r2SCAN on r2SCAN+rVV10 geometries gives a surface Hf atom (bonded to 6 O, and to N of the adsorbate; 0.9 Å below the adsorbate-free surface's top heavy atom; one of 3 alike) beside the adsorbed product of the step HfCp(NMe2)3 → Hf(C5H5)(NMe2)2* + NMe2* on clean monoclinic HfO2(-111) slab (coverage 0.76 × 10¹⁴ cm⁻²) (remark: the product may have lower forms) a Bader charge of Hf (ground state) of 2.62 e, a Bader charge of Hf (with the core hole, counting its charge) of 2.74 e and a range of the initial-state Hf 4f7/2 shifts over the like atoms (highest less lowest) of 0.20 eV.